Computed values

Calculations on the point defect Si_O (next to 2 Sn) in pyrochlore lanthanum stannate (1 in 28) with DFT-PBEsol yield a substitutional energy of 8.66 eV. Calculations on the (001) surface of rock-salt GaTe [Fm-3m] (17.4 Å film) with DFT-r2SCAN yield a work function φ of 4.57 eV. With DFT-r2SCAN, we obtain for Fe8Ir [I4/mmm] an enthalpy of formation of -0.08 eV atom⁻¹. With DFT-HSE06, we obtain for a (10-11) film of Na2Li2PbSb2 (about 8 Å thick (on the ordered crystal's own axes), with Cu for the outermost Li) an E_vac − E_CBM of 3.43 eV. Calculations on NbV5W4 [P4/mmm] with MACE-MPA-0 (machine-learned potential) yield a modulus of rigidity (Hill average) of 54.11 GPa, a Hill-averaged Young's modulus of 151.3 GPa, a C11 of 392.1 GPa, a C12 of 186.0 GPa, a C13 of 176.1 GPa and a C33 of 373.6 GPa. Calculations on the (10-10) surface of TiNb2Ru3 [P-3m1] (3.8 Å film) with DFT-r2SCAN yield an avg. NN distance r_NN of 2.433 Å, a height difference between the highest and lowest nuclei in the film of 2.332 Å and a minimum distance between any two atoms of 2.315 Å. With DFT-HSE06, we obtain for NbFeGe [Pnma] (remark: doubtful: it includes the strain energy of another functional's geometry) an enthalpy of formation of 0.01 eV atom⁻¹. With mBEEF, we obtain for the point defect Zn_Al (site 3 of 4) in NbMoCoAl9 [P312] (1 in 27) an electronic DOS in a window of about ±0.4 eV centered on the Fermi energy of 0.613 states/eV per atom. With DFT-PBEsol, we obtain for Ga substituting for Al in IrCuAl2 [Fm-3m] (1 in 16) a substitutional energy of 0.75 eV. Calculations on the (100) surface of LaAgOSe [P4/nmm] (10.2 Å film) with vdW-DF2 yield an E_vac − E_CBM of 3.63 eV. Calculations on a 2D slab of HfSeHBr [R3m] (2 layers) with DFT (LDA) (remark: doubtful) yield an IP of 6.29 eV. With rev-vdW-DF2, we obtain for TaV2N [C2/m] (remark: doubtful: it includes the strain energy of another functional's geometry) an enthalpy of formation of -0.82 eV atom⁻¹. With PET-OMat-S (machine-learned potential), we obtain for the neutral point defect Sr_Ba in BaSr2Mg [C2/m] (32-atom cell, from the pure elements) an E_form of 0.01 eV. Calculations on Sc6Zn6Sn2Si [C2/m] with DFT-PBEsol yield a calculated band gap of 0.00 eV. Calculations on ZrTa2C [Cmmm] with DFT-PBEsol yield a lowest q = 0 optical phonon frequency ν_opt (minus sign if imaginary) of 111.4 cm^-1. Measurements on undoped Zn2SiO4 (willemite, R-3) find a band gap of 5.4 eV. Calculations on the point defect Pb_Zn (site 3 of 3) in modified spinel zinc orthosilicate (1 in 8) with RS-DDH+SOC yield a calculated widest gap in the density of states around E_F of 4.048 eV and a calculated gap between the highest occupied and lowest unoccupied levels of 4.048 eV. Calculations on the point defect Ga_Al (next to 3 Ag, 5 Al and 5 Cu) in AgCu2Al5 [Cm] (1 in 15) with BEEF-vdW yield an electronic DOS in a window of about ±0.4 eV centered on the Fermi energy of 0.288 states/eV per atom. Calculations on CuNi2Ag3Al2 [Pmm2] with DFT (LDA) yield an electronic DOS in a window of about ±0.4 eV centered on the Fermi energy of 0.435 states/eV per atom. With HISS, we obtain for the point defect Si_Al in Zr5AlSb3 [P6_3/mcm] (1 in 4) an electronic DOS in a window of about ±0.4 eV centered on the Fermi energy of 0.334 states/eV per atom. With DFT-PBEsol, we obtain for a (100)-oriented surface of TiGeO4 [I-4m2] (7.4 Å film) an IP of 7.37 eV. With DFT-r2SCAN, we obtain for the point defect Zn_Pd (site 1 of 3) in Pd3Ni5Ge4 [Pm] (1 in 6) a substitutional energy of 0.67 eV. Calculations on Zn2PBr [I-42d] with AM05 yield an enthalpy of formation of -0.38 eV atom⁻¹. Calculations on MgHfTiO5 [Cmc2_1] with DFT-r2SCAN yield a harmonic mean of the directional hole effective masses of 1.091 mₑ and an energy relative to the composition-weighted average of MgTi2O5 and MgHf2O5 in their Cmcm forms of 10.95 meV/atom. Calculations on the point defect Cd_Si in B2 ruthenium monosilicide (1 in 16) with optB88-vdW yield an electronic DOS in a window of about ±0.4 eV centered on the Fermi energy of 0.189 states/eV per atom. With DFT-PBEsol, we obtain for YAgS2 [C2/m] a S-wave velocity of the polycrystalline material of 2.159 km/s and an elastic Debye temperature θ_D of 256.1 K. With DFT-HSE06, we obtain for a (001)-oriented surface of Rb2TlBr3 [Immm] (14.3 Å film) an E_vac − E_CBM of 1.07 eV. With BLYP, we obtain for a (110)-oriented surface of Sc3TiIr4 [P4/mmm] (10.9 Å film) a work function φ of 3.34 eV. Calculations on the point defect P_O in zinc blende ZnO (1 in 16) with DFT-PBEsol yield a total spin moment per cell of 1 μ_B and a maximum site-projected spin moment of 0.252 μ_B. With DFT-PBEsol, we obtain for the (110) surface of MgSnSb2 [I-42d] (6.9 Å film) a surface formation energy of 0.50 J m⁻². Calculations on In3Al2P4As [C2] with PET-OMAD-S (machine-learned potential) yield a lowest q = 0 optical phonon frequency ν_opt (minus sign if imaginary) of 73.79 cm^-1. With r2SCAN+SOC, we obtain for a (110)-oriented surface of LaN2 [Fm-3m] (8.1 Å film) a surface formation energy of -2.11 J m⁻². With r2SCAN+SOC, we obtain for the point defect Ge_Sn in Y3RhPd2Sn3 [P31m] (1 in 9) an electronic DOS in a window of about ±0.4 eV centered on the Fermi energy of 0.343 states/eV per atom.